α-quartz germanium dioxide, Se atom occupying an O lattice site (SeO), dopant-favourable growth limit, (Δμ_Se, Δμ_O) = (-0.47, -2.64) eV with respect to the elements | r2SCAN with HSE06 band edges (remark: not checked against measurements) | formation energy with Fermi level at valence band top (charge +2): -2.40 eV | formation energy with Fermi level at valence band top (charge +1): -0.99 eV | formation energy with Fermi level at valence band top (charge 0): 1.18 eV | formation energy with Fermi level in mid gap: 1.18 eV
BiSbTe3 (P2/m), Ge on Sb's site, an ordered alloy, in the growth that favours it most, with chemical potentials relative to the elements of -0.26 eV for Ge and -0.33 eV for Sb | r2SCAN+rVV10 with HSE06 band edges + a hydrogenic model with r2SCAN's band mass (remark: an unsure finite-size correction; not checked against measurements) | formation energy with Fermi level at valence band top (charge 0): 0.42 eV
ZrSiO4 (I41/amd), Rh on Si's site, with the pure elements as reservoirs | HSE06 (remark: a hybrid suits this metal reservoir poorly; not checked against measurements) | formation energy with Fermi level at valence band top (charge -2): 16.62 eV | formation energy with Fermi level at valence band top (charge -3): 22.11 eV | formation energy with Fermi level at valence band top (charge -4): 27.76 eV
ordered In0.25Al0.75P (P-43m, No. 215), Fe atom occupying an Al lattice site (FeAl), atomically ordered alloy, growth limit most favourable to defect formation, iron and aluminum chemical potentials of -0.14 and -0.74 eV, respectively, measured from the elements | r2SCAN with HSE06 band edges (remark: not converged with the cell's size; not checked against measurements) | formation energy with Fermi level at valence band top (charge +1): 1.40 eV
silicon carbodiimide nitride (Si2CN4) (Aea2, No. 41), Mo atom occupying a Si lattice site (MoSi), Δμ_Mo = -1.71 eV, Δμ_Si = -2.98 eV, relative to the elemental phases | r2SCAN with HSE06 band edges (remark: the host itself is unstable; the chemical potentials are unsure; an unsure finite-size correction; not checked against measurements) | formation energy with Fermi level at valence band top (charge -3): 16.85 eV | formation energy with Fermi level at valence band top (charge -4): 22.70 eV
ordered ZnSe0.25S0.75 (P-43m, No. 215), O at an interstitial site (O_i), ordered alloy, at the chemical-potential limit that minimizes the defect formation energy, μ_O = -1.85 eV referenced to the element | r2SCAN with HSE06 band edges (remark: a lower state may be missing; not checked against measurements) | formation energy with Fermi level at valence band top (charge +2): 1.68 eV | formation energy with Fermi level at valence band top (charge +1): 1.58 eV | formation energy with Fermi level at valence band top (charge 0): 1.97 eV | formation energy with Fermi level at valence band top (charge -2): 5.54 eV | formation energy with Fermi level in mid gap: 1.97 eV
PbZrO3 (Pbam), interstitial Li, in the growth that favours it most, with chemical potentials relative to the elements of -2.02 eV for Li | r2SCAN with HSE06 band edges (remark: a lower state may be missing; not checked against measurements) | formation energy with Fermi level at valence band top (charge +1): -1.36 eV | formation energy with Fermi level in mid gap: 0.57 eV
InAl3As4 (P-43m), Ga on In's site, an ordered alloy, in the growth that favours it most, with chemical potentials relative to the elements of -0.9 eV for Ga and -0.78 eV for In | r2SCAN with HSE06 band edges (remark: not checked against measurements) | formation energy with Fermi level at valence band top (charge 0): -0.06 eV | formation energy with Fermi level in mid gap: -0.06 eV
luzonite Ga0.75Al0.25As, S atom occupying an As lattice site (SAs), atomically ordered alloy, growth limit most favourable to defect formation, sulfur and arsenic chemical potentials of -1.84 and -0.9 eV, respectively, measured from the elements | r2SCAN with HSE06 band edges (remark: not checked against measurements) | formation energy with Fermi level at valence band top (charge +1): -0.12 eV | formation energy with Fermi level at valence band top (charge -1): 3.56 eV | formation energy with Fermi level in mid gap: 0.72 eV
3R-molybdenum disulfide, B at an interstitial site (B_i), atoms exchanged with reservoirs of the pure elements | HSE06 (remark: a lower state may be missing; not checked against measurements) | formation energy with Fermi level at valence band top (charge -2): 5.37 eV